Calculated properties

| compound | symmetry | method | n(0) | electronic part of the relative permittivity (ε$_{el}$) | RI at 589 nm | long-wavelength birefringence | birefringence value (Δn) at λ = 589 nm | reciprocal dispersive power |
|---|---|---|---|---|---|---|---|---|
| C$_{7}$H$_{4}$Cl$_{4}$FGaO | #11 | r2SCAN+rVV10 shifted to the HSE06 gap | 1.75 | 3.07 | 1.81 | 0.317 | 0.403 | 16 |
| La$_{3}$MnGaS$_{7}$ | #173 | r2SCAN shifted to the HSE06 gap | 2.48 | 6.14 | 2.61 | 0.001 | 0.007 | 13 |